Computed values

1. MnRh2In (space group R-3m): r2SCAN+rVV10 net magnetic moment μ 0.0 μ_B/atom
2. MnInAl2 (space group I4/mmm): DFT-r2SCAN net magnetic moment μ 0.8 μ_B/atom
3. MoRuIrO6 (space group P3m1), +0.5% biaxial strain in the (0001) plane: DFT-HSE06 net magnetic moment μ 0.2 μ_B/atom
4. Sc3VO4Br4 (space group Fmm2): LDA (VWN) net magnetic moment μ 0.2 μ_B/atom